Calculated properties

rev-vdW-DF2 predicts that the reaction SiH3Br* → SiH2Br* + H* on Si-terminated C54-TiSi2(111) (remark: this method missed its lab check; the saddle is mainly another motion than the bond's breaking) has an E_TS relative to the gas-phase reactant of -0.29 eV.
RPBE//rev-vdW-DF2 predicts that the reaction Ta((CH3)3CN)(N(CH3)2)3* → Ta((CH3)3CN)(N(CH3)2)2* + N(CH3)2* on Si-terminated TaSi2(10-12) has an E_TS relative to the gas-phase reactant of 0.92 eV.
rev-vdW-DF2 predicts that the reaction SiI3N(C(CH3)(NCH3))(CH3)* → SiI2N(C(CH3)(NCH3))(CH3)* + I* on Si-terminated CoSi2(111) (remark: this method missed its lab check) has an E_TS relative to the gas-phase reactant of -0.52 eV.
rev-vdW-DF2 gives H–I bond scission in HI* to give H* and I* on Si-terminated tetragonal MoSi2(112) in the presence of 14.5 preadsorbed O per nm² (cell cross-section 1.24 nm^2) (remark: this method missed its lab check on clean surfaces' barriers; the layer has a lower arrangement that the search missed; the surface itself rearranges; may include a further rebuilding of the surface; any barrier to entering the layer is left out) an E_TS relative to the gas-phase reactant of -0.51 eV.
RPBE//rev-vdW-DF2 predicts that the elementary step H2O* → OH* + H* on O-covered Mo(110) with 8.0 preadsorbed O atoms per nm² (cell cross-section 1.12 nm^2) (remark: the barrier may be too high, as the path starts above the reactants' lowest state; any barrier to entering the layer is left out) has an E_TS relative to the gas-phase reactant of 0.64 eV.
RPBE//rev-vdW-DF2 predicts that the reaction Ru(CH2CHCHCH2)(PhEt)* → Ru(CH2CHCHCH2)* + PhEt* on Ru(0001) precovered with 0.6 PhEt per nm² (1.59 nm² cell, PhEt: ethylbenzene) has an E_TS relative to the gas-phase reactant of 0.51 eV.
rev-vdW-DF2 predicts that the reaction Rh(C2H4)2(Cp)* → Rh(C2H4)(Cp)* + C2H4* on Rh(111) precovered with 10.2 O per nm² (cell cross-section 1.57 nm^2) (remark: this method missed its lab check on clean surfaces' barriers; any barrier to entering the layer is left out) has an E_TS relative to the gas-phase reactant of -0.72 eV.
RPBE//rev-vdW-DF2 gives CH3NH2(a) → CH3NH(a) + H(a) on the Al-terminated (100) face of RuAl an E_TS relative to the gas-phase reactant of 0.49 eV.